Simulation summary

formula & symmetry & system & method & remark & result \\
\hline
[FeCl5(H2O)]²⁻(aq) & - & octahedral, S = 5/2 & B3LYP-D4/C-PCM with no outer waters & - & d(O–H) of the most positively charged hydrogen 0.974 Å; zero-point energy 76.5 kJ mol⁻¹; co-ordination number of the iron centre 6 \\
Sc-for-Al substitution at the (21-30) 180° domain wall of wurtzite-structure AlN & - & stepped IDB* (a kink each 2½ cells), propagating through movement of those kinks, net defect charge 0, one defect in each 123 Å² of wall & PBEsol on r2SCAN+rVV10 geometries & not checked against measurements & defect–wall interaction energy, with attraction counted as positive 0.090 eV; absolute energy difference between the two domains 0.000 eV \\
BaAuSn3 & I4mm, tetragonal & r2SCAN-relaxed structure & LAK & - & product of bulk resistivity and electron mean free path for current along a, with constant mean free path 19.4 ×10⁻¹⁶ Ω m²; ρ₀λ product along c (constant mean free path approximation) 84.3 ×10⁻¹⁶ Ω m²; ratio λ/⟨σ⟩ of mean free path to direction-averaged conductivity (constant λ) 26.1 ×10⁻¹⁶ Ω m² \\
surface reaction SiClN(CH3)2_ads → N(CH3)2_ads + SiCl_ads on tetragonal WSi2(112), Si termination & - & - & rev-vdW-DF2 & not checked against measurements & ΔE of reaction with adsorbates at infinite separation 0.01 eV \\